Computed values

compound	space group	case	method	remark	calculated band gap [eV]	measured
MnFe3	I4/mmm	(100) surface, 5.1 Å film	PBEsol+DMFT	-	0.0	-
In2Ga2SSe3	Pm	-	HSE06+D3	-	1.6	-
FeGeOS	P212121	-	HISS	-	0.0	-
AgBSe2	-	slab cut parallel to the (110) plane, approximately 8 Å thick, indexed in the ordered unit cell, with S on the outermost Se sites	sX-LDA	-	2.5	-
CdK2SiTe4	I-42m	-	HSE06 hybrid DFT	-	1.9	-
Sc2Mn2CSi2	I4/mmm	(100) surface, 3.8 Å film	HSE06 hybrid DFT	-	0.0	-
Bi2LiK2Rb2Cs	R-3m	-	HSE06 hybrid DFT	-	0.7	-
ZnAgTe2	-	slab cut parallel to the (110) plane, t ≈ 9 Å, outermost Te atoms replaced with Se	SOGGA	-	0.0	-
Sn2Se3(001)	Pnma	21.4 Å slab	HSE06 hybrid DFT	-	0.9	-
Li3Ce2C4O12F	P63/mmc	-	HSE06 hybrid DFT	doubtful	4.2	-
ZrZn2F8(001)	C2/m	8.5 Å slab	HSE06 hybrid DFT	-	7.2	-
ZnTe	R-3m	2D slab, 2 layers thick	HISS	-	2.2	bulk ZnTe (cubic, F-43m): band gap 2.26 eV (300 K)